Computed values

SnGe5N8 (I-4); GGA-PBEsol (remark: doubtful); directional harmonic mean hole mass ⟨1/mh*⟩⁻¹ 1.544 m_e
Bi1 O6 Pb2 Sc1 (#225); DFT-LDA (remark: doubtful); directional harmonic mean hole mass ⟨1/mh*⟩⁻¹ 1.493 m_e
Hf1 O6 Pb2 Ti1 (#25); TPSS (remark: doubtful); directional harmonic mean hole mass ⟨1/mh*⟩⁻¹ 0.539 m_e
GeS (germanium(II) sulfide), 2D form, in-plane strain: +2.4%, biaxial; GLLB-SC; directional harmonic mean hole mass ⟨1/mh*⟩⁻¹ 0.761 m_e
F1 H4 N1 (#186); GGA-PBE (remark: doubtful); directional harmonic mean hole mass ⟨1/mh*⟩⁻¹ 7.522 m_e
Lu1 O7 Sc1 Si2 (#5), +3% biaxial strain in (001), no Poisson relaxation; GGA-PBEsol (remark: doubtful); directional harmonic mean hole mass ⟨1/mh*⟩⁻¹ 2.148 m_e
Mo1 O6 W1 (#63), Cmcm atomic arrangement with 100% mixed pairs; r²SCAN (remark: doubtful); directional harmonic mean hole mass ⟨1/mh*⟩⁻¹ 3.549 m_e
S1 Se3 Sn2 (#164), (0001)-plane biaxial strain: -1%; PBE+D3(BJ); directional harmonic mean hole mass ⟨1/mh*⟩⁻¹ 0.547 m_e; strain energy Es 1.945 meV per atom; average of the two in-plane principal stresses (tension taken as positive) -1.262 GPa
B4 N3 P1 (#25); DFT-LDA (remark: doubtful: the gap is so narrow that the bands may be inverted); directional harmonic mean hole mass ⟨1/mh*⟩⁻¹ 0.441 m_e
Li2 Mg1 O8 P2 Pb1 (#147), at the lattice parameters of Li2BaMgP2O8; revPBE+D3(BJ) (remark: doubtful); directional harmonic mean hole mass ⟨1/mh*⟩⁻¹ 4.555 m_e
AlNbO4 (P-4m2); DFT-LDA (remark: doubtful); directional harmonic mean hole mass ⟨1/mh*⟩⁻¹ 1.032 m_e
titanium(IV) oxide(B) (#12), +3.6% [010] uniaxial strain, lateral dimensions fixed; GGA-PBEsol; directional harmonic mean hole mass ⟨1/mh*⟩⁻¹ 3.344 m_e; vs measured: unstrained TiO2 (anatase, I41/amd): hole mass 0.8 m_e (298 K)
S6 Sn2 Ti1 (#164); PBE+D3(BJ); directional harmonic mean hole mass ⟨1/mh*⟩⁻¹ 0.907 m_e
PbZrO3 (lead zirconium oxide) (#38), (001)-plane biaxial strain: -0.8%; LAK; directional harmonic mean hole mass ⟨1/mh*⟩⁻¹ 0.642 m_e; strain energy Es 1.800 meV per atom; average of the two in-plane principal stresses (tension taken as positive) -2.187 GPa
K1 Li1 Nb2 O6 (#155); GGA-PBE; directional harmonic mean hole mass ⟨1/mh*⟩⁻¹ 2.123 m_e
Ba2 O6 Pb1 Zr1 (#123); AM05 (remark: doubtful); directional harmonic mean hole mass ⟨1/mh*⟩⁻¹ 1.415 m_e
Ba6SiGeO10 (I-42m), +1% biaxial strain in the (110) plane; GGA-PBEsol (remark: doubtful); directional harmonic mean hole mass ⟨1/mh*⟩⁻¹ 1.161 m_e
beta-trisilicon tetranitride, P = 5 GPa; GFN1-xTB (tight binding); directional harmonic mean hole mass ⟨1/mh*⟩⁻¹ 1.658 m_e
Al2 Ga2 In1 N5 (#160), -2.4% biaxial strain in (11-20), no Poisson relaxation; r²SCAN; directional harmonic mean hole mass ⟨1/mh*⟩⁻¹ 0.727 m_e; strain energy Es 21.05 meV per atom; average of the two in-plane principal stresses (tension taken as positive) -12.19 GPa
Sc3AlN4 (Pm), +1% uniaxial strain along [100]; GGA-PBE; directional harmonic mean hole mass ⟨1/mh*⟩⁻¹ 0.428 m_e; strain energy Es 0.468 meV per atom; σ_uniaxial (tensile > 0) 1.276 GPa
Pb2STe (C2/m), +3% uniaxial strain along [001]; GGA-PBEsol (remark: doubtful: the gap is so narrow that the bands may be inverted); directional harmonic mean hole mass ⟨1/mh*⟩⁻¹ 0.125 m_e
Ca1 H4 Mg1 O4 (#12); PBE+D3(BJ); directional harmonic mean hole mass ⟨1/mh*⟩⁻¹ 1.356 m_e; G_VRH 29.75 GPa; Hill Young's modulus EH 73.91 GPa; Poisson's ratio (Voigt–Reuss–Hill average) 0.242
LaYAl2O6 (I-42m), -1.5% uniaxial strain along [001]; optB86b-vdW (remark: doubtful); directional harmonic mean hole mass ⟨1/mh*⟩⁻¹ 1.196 m_e
H4 K2 Na2 S3 Se1 (#8), under +6.75% shear between [100] and [010]; LAK; directional harmonic mean hole mass ⟨1/mh*⟩⁻¹ 1.064 m_e